DFT results

[PET-MAD-S 1.6 (machine-learned potential)] KCaP in P4/nmm: heat of formation = -0.78 eV/atom
[DFT-LDA] ZrHf2Se4Te2 in P3m1 (remark: doubtful: it includes the strain energy of another functional's geometry): heat of formation = -1.16 eV/atom